Compound & System & Functional & Result \\
\hline
first transition state in aqueous cleavage of the Si-Ge bond of SiH(GeH$_3$)(OH)-GeH$_3$ (cluster model of SiGe) by OH⁻ with N(CH$_3$)$_4$⁺ & 3 further explicit waters, etchant at 1 mol/L, its parts already together, associative path; at this point: Si-O forms & ωB97M-V/SMD//B3LYP-D4 & Wiberg index of the scissile Si–Ge bond to the leaving group 0.94; IAO atomic charge at the Si centre 0.81 e; IAO charge on the leaving Ge 0.17 e; bond order (Wiberg) of the nascent Si–O bond 0.10 \\
second saddle point on the path by which water, aided by NH$_3$, cleaves the Si–Ge bond of the SiGe model compound Si(OH)$_3$-GeH$_3$ in aqueous solution & 3 further explicit waters, etchant at 1 mol/L, associative path; at this point: H transfer & ωB97M-V/SMD//B3LYP-D4 & Wiberg index of the scissile Si–Ge bond to the leaving group 0.84; IAO atomic charge at the Si centre 1.56 e; IAO charge on the leaving Ge 0.09 e \\